Simulation summary

According to r2SCAN+D3(BJ), a sheet of Na2UI6 (space group R-3) (1 layer) has a maximum spin magnetic moment on a single atom of 2.088 μB.
At the r2SCAN+rVV10 level, a neutral F vacancy in Na3MoO3F3 (space group R3) (30-atom cell) (remark: doubtful: the result may have an error that comes from the set-up or the analysis) shows a maximum spin magnetic moment on a single atom of 0.339 μB.
According to HSE, a (110) slab of HfTi$_{2}$Se (thickness ≈ 10 Å, indices referred to the ordered cell, Mn substituted for the outermost Ti) (remark: doubtful) has a maximum spin magnetic moment on a single atom of 4.077 μB.
According to r2SCAN+rVV10, the neutral O$_{i}$ defect in NiCO$_{5}$ (space group P1, #1) (simulation box of 35 atoms) has a maximum spin magnetic moment on a single atom of 1.527 μB.
At the r²SCAN level, the (11$\bar{2}$0) surface of CsCrVCl$_{6}$ (space group P312, #149) (thickness t = 6.2 Å) shows a maximum spin magnetic moment on a single atom of 3.443 μB.
According to GGA-PBEsol, CaMnOS (space group Cmc21) (remark: not the ground state) has a maximum spin magnetic moment on a single atom of 3.872 μB.
According to GGA-PBEsol, the N$_{O}$ defect (site 1 of 4) in La$_{2}$TaNbO$_{8}$ (space group C2, #5) (1 in every 16 substituted) (remark: doubtful) has a maximum spin magnetic moment on a single atom of 0.456 μB.
At the r²SCAN level, the (10$\bar{1}$0) surface of GdLa$_{2}$O$_{3}$ (space group P$\bar{3}$m1, #164) (thickness t = 9.2 Å) (remark: doubtful: the result may have an error that comes from the set-up or the analysis) shows a maximum spin magnetic moment on a single atom of 6.959 μB.
According to HSE06+D3(BJ), DySBr (space group Pmmn, #59) has a maximum spin magnetic moment on a single atom of 4.990 μB.
According to PBEsol+SOC, PrAlO3 (space group R-3c) has a maximum spin magnetic moment on a single atom of 1.852 μB and a largest orbital moment magnitude on any atom of 1.604 μB.
According to r²SCAN, TmSeO$_{3}$Cl (space group Pnma, #62) has a maximum spin magnetic moment on a single atom of 1.897 μB.
At the rMS-RPBEl level, CrScNa₂Se₄ (space group P2/m) shows a maximum spin magnetic moment on a single atom of 3.105 μB.
According to r2SCAN+rVV10, the (010) surface of SrMn$_{2}$F$_{6}$ (space group C2/m, #12) (thickness t = 6.1 Å) (remark: not the ground state) has a maximum spin magnetic moment on a single atom of 4.432 μB.
According to optB86b-vdW, Sr$_{2}$Mn$_{4}$Si$_{3}$Ge (space group Amm2, #38) (remark: doubtful: the result may owe much to the strain of another method's geometry) has a maximum spin magnetic moment on a single atom of 3.056 μB.
At the WC level, BaVF$_{6}$ (space group R$\bar{3}$, #148) shows a maximum spin magnetic moment on a single atom of 0.921 μB.
According to HSE, the (110) surface of NbFe$_{2}$In (space group Fm$\bar{3}$m, #225) (thickness t = 6.4 Å) has a maximum spin magnetic moment on a single atom of 3.115 μB.
According to MS-PBEl, As substituting for Se in Ca2SeTe (space group P4/mmm) (10% As) (remark: doubtful: differences from other cells or methods may come from unequal k-meshes, smearings or other settings) has a maximum spin magnetic moment on a single atom of 0.296 μB.
At the GGA-PBEsol level, the Hf$_{Cu}$ defect in triclinic CuWO$_{4}$ (space group P$\bar{1}$, #2) (1 in every 4 substituted) (remark: not the ground state) shows a maximum spin magnetic moment on a single atom of 0.308 μB.
According to HISS, the (311) surface of L12 CrPt$_{3}$ (thickness t = 5.8 Å) (remark: doubtful: the result may have an error that comes from the set-up or the analysis) has a maximum spin magnetic moment on a single atom of 3.569 μB.
At the r2SCAN+D3(BJ) level, NpI$_{3}$ (space group Cmcm, #63) shows a maximum spin magnetic moment on a single atom of 3.865 μB.
At the r²SCAN level, the (100) surface of CaVAs$_{2}$O$_{8}$ (space group C2/m, #12) (thickness t = 4.0 Å) shows a maximum spin magnetic moment on a single atom of 0.108 μB.
At the TASK level, Ba$_{3}$NiSb$_{2}$O$_{9}$ (space group P$\bar{3}$m1, #164) shows a maximum spin magnetic moment on a single atom of 1.735 μB.
At the HSE06+D3(BJ) level, BaRh$_{2}$F$_{12}$ (space group P$\bar{1}$, #2) shows a maximum spin magnetic moment on a single atom of 1.135 μB.
According to HSE, V$_{2}$AgO$_{6}$ (space group P$\bar{1}$, #2) has a maximum spin magnetic moment on a single atom of 0.551 μB.